* MgAl2SnO6 in P-3m1: rev-vdW-DF2 V/N 11 Å3/atom
* Zn$_2$SnC$_2$ in Imm2: rev-vdW-DF2 enthalpy of formation 0.9 eV/atom
* MnFe$_5$CoNi in Immm: DFT-r2SCAN (remark: doubtful: it includes the strain energy of another functional's geometry) enthalpy of formation 0.0 eV/atom
* LiZrPdIn in P-43m: r2SCAN+rVV10 electronic density of states near the Fermi level (within about 0.4 eV) 0.291 states/eV per atom
* Hf$_6$NO in P-3, biaxially strained by -1% in the (0001) plane: DFT-HSE06 computed E$_g$ 0.0 eV
* LiLa2RuO6 in P21/c, +2.4% biaxial strain in the (001) plane, other dimensions held: DFT-PBEsol (remark: doubtful: the gap is so narrow that the bands may be inverted) harmonic mean of the directional hole effective masses 2.232 m0
* Li$_2$YScTe$_4$ in P-1: SevenNet-l3i5 (machine-learned potential) enthalpy of formation -1.2 eV/atom
* ScTiCu$_2$ in P4/mmm: PET-OMat-S (machine-learned potential) bulk modulus B 101 GPa